Hg4As3P5 [P1] was studied in r2SCAN+rVV10, where its lattice thermal conductivity in its best direction at 300 K by the Boltzmann equation in r2SCAN equals 1.54 W/(m K).
Within DFT-r2SCAN, Zr3C2Cl2 [P63/mmc] is found to have a width of the hyperbolic range of photon energy of 0.00 eV, a chroma C* of 20, a lightness L* of 63, a redness a* of 12, a yellowness b* of 15 and a share of sunlight that a flat surface absorbs of 60 %.
Within DFT-PBEsol, Sc3C4 [#87] is found to have a lowest optical vibration at Γ of 109 cm⁻¹, a highest vibration at Γ, without the longitudinal shift of 1679 cm⁻¹ and a root-mean-square frequency of the vibrations of 545 cm⁻¹.
The (001) surface of Ca6Al4Sb7As [Pm] was studied in DFT-r2SCAN (remark: may be polar), where its surface energy equals 0.64 J/m².
Ga3GeSbAs2 [Imm2] was studied in DFT-HSE06, where its calculated band gap equals 0.85 eV.
Bi2In3Sb4S12Cl3 [#12] was studied in DFT-r2SCAN, where its electronic permittivity equals 9.28.
CoBe8Ga [#160] was studied in DFT-PBEsol, where its bulk modulus equals 134 GPa.
Within DFT-HSE06, Ti3GeO8 [#3] is found to have a calculated band gap of 3.77 eV.